Simulation summary

## Ti2MoZn (space group P4/mmm)
r2SCAN meta-GGA results
formation energy: -0.18 eV/atom

## Sr3Zn6Sn5 (space group Pmmn)
r2SCAN meta-GGA results
formation energy: -0.38 eV/atom

## Ba2MgIn4Al3 (space group P-4m2)
r2SCAN meta-GGA results
formation energy: -0.40 eV/atom

## CoIr5Al6 (space group Cmmm)
r2SCAN meta-GGA results
formation energy: -0.97 eV/atom

## Y4B3C4 (space group P-1)
r2SCAN meta-GGA results
formation energy: -0.61 eV/atom

## TiTa3(PO4)6 (space group P1)
r²SCAN+U results
formation energy: -2.83 eV/atom

## TiPdZn6 (space group Amm2)
r2SCAN meta-GGA results
formation energy: -0.23 eV/atom

## ordered Rb0.5Li0.5FeI4 (space group P-3)
r²SCAN+U+rVV10 results
formation energy: -0.69 eV/atom

## Ba2Pt3InSn4 (space group P-4m2)
r2SCAN meta-GGA results
formation energy: -0.78 eV/atom

## Sc5Zn4Ga (space group P4/mmm)
r2SCAN meta-GGA results
formation energy: -0.46 eV/atom

## RhTeS (space group P21/c)
r2SCAN meta-GGA results
formation energy: -0.41 eV/atom

## K2Na3Pb (space group R-3m)
r2SCAN meta-GGA results
formation energy: -0.13 eV/atom

## V3NiRu4 (space group I4/mmm)
r2SCAN meta-GGA results
formation energy: -0.26 eV/atom

## CuIrS4 (space group P21/c)
r2SCAN meta-GGA results
formation energy: -0.34 eV/atom

## SrFeAuP (space group P4/nmm)
r2SCAN meta-GGA results
formation energy: -0.73 eV/atom

## SrNpBr6 (space group R-3)
r²SCAN+rVV10 results
formation energy: -1.90 eV/atom

## PdPtAu6 (space group P4/mmm)
r2SCAN meta-GGA results
formation energy: -0.03 eV/atom

## CoSO4 (space group I-4)
r²SCAN+U results
formation energy: -1.50 eV/atom
observed: CoSO4 (phase not stated): formation enthalpy -205.5 kcal/mol (298 K)

## Cu2RhBr6 (space group C2/m)
r²SCAN+U+rVV10 results
formation energy: -0.49 eV/atom

## La3ZrP5 (space group P63/mcm)
r2SCAN meta-GGA results
formation energy: -1.46 eV/atom

## ZrIrZn2 (space group Pmmn)
r2SCAN meta-GGA results
formation energy: -0.57 eV/atom

## Gd2CoSi2 (space group C2/m)
r2SCAN meta-GGA results
formation energy: -0.72 eV/atom

## SnAs3Te6 (space group P21/m)
r²SCAN+rVV10 results
formation energy: -0.03 eV/atom

## YAc2MoO6 (space group P21/c)
r²SCAN+U results
formation energy: -3.38 eV/atom